Within rev-vdW-DF2, CH3CH2CH2CH3 on Ru(10-15) is found to have a maximum C–C bond distance in the adsorbate of 1.53 Å.
Within rev-vdW-DF2, Ti(C2H5)CpCl2 adsorbed on Al-terminated Al3Ti(110) (remark: a bond is so stretched that an adsorbate may be little more than its pieces) is found to have a maximum C–C bond distance in the adsorbate of 1.53 Å and a maximum Ti-Cl bond length within the adsorbate of 2.42 Å.